DFT results

The (10-11) surface of KZr2O2N (space group P63mc) was studied in r²SCAN (remark: may be polar), where its surface energy equals 1.34 J/m2.